With DD-r2SCAN, we obtain for a Ga dopant on a P site (GaP) in cubic InP (space group #216) (in its lowest form at each charge) (remark: the spin is unsure) an ε(0/-) − Ev of 0.80 eV, a pressure derivative of the (0/-1) level position above the valence-band maximum of -2 meV/GPa and a d(EC − ET)/dp, 0/-1 level of 89 meV/GPa. Calculations on interstitial P (P_{i}) in cubic GaP (net spin 0 μB at charge +1 and 1 μB at charge 0, in a metastable form at charge +1) with r2SCAN meta-GGA (remark: this method missed its lab check) yield an ε(+/0) − Ev of 0.19 eV and an Ec − ε(+/0) of 1.66 eV.